Within r2SCAN meta-GGA, Cu3GeSeS3 (Cm) is found to have an ωp of 2.88 eV, a root-mean-square Fermi velocity of 3.14 ×10⁵ m/s, an electrical resistivity times electron MFP of 20.6 ×10⁻¹⁶ Ω m², an ωp,min of 2.75 eV, a maximum plasma energy ħω_p of 3.06 eV and a ρλ product along the best axis of 17.9 ×10⁻¹⁶ Ω m².
Within r2SCAN meta-GGA, La2FeGa6 (Fm-3m) is found to have an ωp of 4.12 eV, a root-mean-square Fermi velocity of 6.40 ×10⁵ m/s, an electrical resistivity times electron MFP of 20.2 ×10⁻¹⁶ Ω m² and a spin polarisation of the current of 5 %.